Computed values

DFT-r2SCAN run on ZnInCrSe4 [Imma] finished: bulk over shear modulus = 2.19, longitudinal sound speed = 4.44 km/s, transverse sound speed = 2.36 km/s, mean sound speed = 2.64 km/s, Debye temperature = 277 K, minimum lattice thermal conductivity = 0.63 W/(m K)
DFT-r2SCAN run on LaPtGa [Pnma] finished: elastic constant (C44) = 40.0 GPa, elastic constant (C55) = 19.5 GPa, elastic constant (C66) = 24.9 GPa